{"formula": "Mg8Ag", "sg": "I4/mmm", "xc": "DFT (r2SCAN)", "mean Bader basin volume (Mg) [Å³]": 17.6, "mean Bader basin volume (Ag) [Å³]": 51.7}
{"formula": "PbSCl", "sg": "C2/m", "xc": "r2SCAN+rVV10", "mean Bader basin volume (Pb) [Å³]": 24.8, "mean Bader basin volume (S) [Å³]": 25.8, "mean Bader basin volume (Cl) [Å³]": 31.0}
{"formula": "Sc2Ni3Ge4", "sg": "Cmce", "xc": "DFT (r2SCAN)", "mean Bader basin volume (Sc) [Å³]": 11.0, "mean Bader basin volume (Ni) [Å³]": 13.3, "mean Bader basin volume (Ge) [Å³]": 17.5}
{"formula": "YMnRhSi2", "sg": "I-4m2", "xc": "DFT (r2SCAN)", "mean Bader basin volume (Y) [Å³]": 14.8, "mean Bader basin volume (Mn) [Å³]": 12.4, "mean Bader basin volume (Rh) [Å³]": 20.1, "mean Bader basin volume (Si) [Å³]": 17.3}
{"formula": "Y2Ru3PtSi4", "sg": "P-4m2", "xc": "DFT (r2SCAN)", "mean Bader basin volume (Y) [Å³]": 14.7, "mean Bader basin volume (Ru) [Å³]": 19.3, "mean Bader basin volume (Pt) [Å³]": 22.6, "mean Bader basin volume (Si) [Å³]": 13.9}
{"formula": "Zr4Rh7Ge6", "sg": "Im-3m", "xc": "DFT (r2SCAN)", "mean Bader basin volume (Zr) [Å³]": 13.3, "mean Bader basin volume (Rh) [Å³]": 17.5, "mean Bader basin volume (Ge) [Å³]": 15.9}
{"formula": "Gd3CdAlS7", "sg": "P6_3", "xc": "DFT (r2SCAN)", "mean Bader basin volume (Gd) [Å³]": 16.9, "mean Bader basin volume (Cd) [Å³]": 15.0, "mean Bader basin volume (Al) [Å³]": 5.0, "mean Bader basin volume (S) [Å³]": 27.2}
{"formula": "RuCu2Al3", "sg": "P4/mmm", "xc": "DFT (r2SCAN)", "mean Bader basin volume (Ru) [Å³]": 23.4, "mean Bader basin volume (Cu) [Å³]": 17.2, "mean Bader basin volume (Al) [Å³]": 6.9}
{"formula": "KBC4O8", "sg": "Cmcm", "xc": "DFT (r2SCAN)", "mean Bader basin volume (K) [Å³]": 19.9, "mean Bader basin volume (B) [Å³]": 1.2, "mean Bader basin volume (C) [Å³]": 4.5, "mean Bader basin volume (O) [Å³]": 16.8}
{"formula": "LaY3Pd12", "sg": "P4/mmm", "xc": "DFT (r2SCAN)", "mean Bader basin volume (La) [Å³]": 17.9, "mean Bader basin volume (Y) [Å³]": 13.3, "mean Bader basin volume (Pd) [Å³]": 18.5}
{"formula": "CsSrUCl6", "sg": "P-31c", "xc": "r2SCAN+U", "mean Bader basin volume (Cs) [Å³]": 40.6, "mean Bader basin volume (Sr) [Å³]": 19.2, "mean Bader basin volume (U) [Å³]": 22.0, "mean Bader basin volume (Cl) [Å³]": 37.7}
{"formula": "Ca4Mn3RuSi4", "sg": "P-4m2", "xc": "DFT (r2SCAN)", "mean Bader basin volume (Ca) [Å³]": 14.9, "mean Bader basin volume (Mn) [Å³]": 14.2, "mean Bader basin volume (Ru) [Å³]": 21.1, "mean Bader basin volume (Si) [Å³]": 29.7}